{"compound": "Ca6SnGeO2", "space_group": "Fm-3m", "method": "LDA", "remark": "doubtful: it includes the strain energy of another functional's geometry", "energy of mixing ΔE_mix (reference states: Ca3SnO and Ca3GeO, both in space group Pm-3m) [meV per atom]": 4.685}